Task: estimate the DFT (LDA) result for the PtK<sub>2</sub>C<sub>2</sub>(11-20) surface (P-3m1) (5.1 Å slab) (remark: doubtful: it includes the strain energy of another functional's geometry).
Answer: surface energy 0.40 J m-2